Zn4Ba3Si4 (space group C2/m), Al incorporated on the Zn sublattice (4-fold site), 1/12 substitution
functional: r2SCAN+D3(BJ)-ATM
density of states within about 0.4 eV of the Fermi level: 0.306 states/eV per atom

Cu8Au2Si (space group C2/m), (100) facet, t_film = 19.0 Å
functional: HISS
computed band gap: 0.00 eV

Ca3IrIn3Ge2 (space group P-62m), (10-10) surface, 6.3 Å film
functional: r²SCAN
density of states within about 0.2 eV of the Fermi level: 0.754 states/eV per atom

Cu2Sr3Ge3 (space group Cmcm)
functional: PBEsol
density of states within about 0.4 eV of the Fermi level: 0.505 states/eV per atom
shear modulus (Hill average): 25.68 GPa
Young's modulus (Hill average): 65.42 GPa
Poisson's ratio (Hill average): 0.274
longitudinal speed of sound in a polycrystal: 3.943 km/s
transverse speed of sound in a polycrystal: 2.201 km/s

ordered Ge0.8Si0.2 (space group I4_1/amd)
functional: GFN1-xTB (tight binding)
computed gap between filled and empty levels: 0.194 eV

Mg2GeSiO6 (space group P2_1/c)
functional: r²SCAN
computed band gap: 5.04 eV

ZrCa6Se8 (space group Fm-3m), neutral H interstitial, 30-atom simulation cell, with respect to the elemental phases
functional: SevenNet-0 (machine-learned potential)
formation energy: 0.65 eV

ScZnCrO4 (space group Imma)
functional: LDA+U
computed widest gap near the Fermi level: 2.779 eV
computed gap between filled and empty levels: 2.779 eV

BiInO2 (space group P6_3/mmc), (10-10) facet, t_film = 14.5 Å
functional: PET-OMat-S (machine-learned potential)
surface energy: 0.50 J/m2

WTa3HfC5 (space group I4mm), (110) facet, t_film = 4.5 Å
functional: r²SCAN
remark: doubtful
density of states within about 0.2 eV of the Fermi level: 0.421 states/eV per atom

Zr3HfO (space group R-3m), Cl incorporated on the O sublattice, 1/7 substitution
functional: r²SCAN
lattice constant a: 6.474 Å
lattice constant c: 7.929 Å
mean distance from the doped site to its 6 nearest neighbours: 2.462 Å
change in volume per atom: 2.816 %

α-OsP4, (010) facet, t_film = 14.0 Å
functional: HSE06
computed smallest direct gap: 1.168 eV
expt.: bulk OsP4 (h, triclinic, P-1): band gap 0.6 eV (powder, 450 to 500 K, thermal gap, twice the resistivity activation energy, resistivity vs temperature)

PdSrP (space group P-6m2), (11-20) facet, t_film = 6.1 Å
functional: MS-PBEl
remark: doubtful: it includes the strain energy of another functional's geometry
surface energy: 1.01 J/m2

Hf2MoPd (space group Fm-3m), (110) surface, 4.6 Å film
functional: HSE06
remark: doubtful: it includes the strain energy of another functional's geometry
surface energy: 2.05 J/m2

Cu2TeCl6, two-dimensional crystal
functional: r²SCAN
ionization energy: 6.05 eV

Ni4MnCr (space group Amm2)
functional: MACE-MPA-0 (machine-learned potential)
remark: doubtful: the cell and its end members may not have kept one structure
energy of mixing from CrNi5 and CrMn5 in the Amm2 structure: -10.17 meV/atom